[optB86b-vdW] 1T-hafnium diselenide [P-3m1], -3% biaxial strain parallel to (0001): lowest zone-center optical phonon frequency (negative if imaginary) = 100.6 1/cm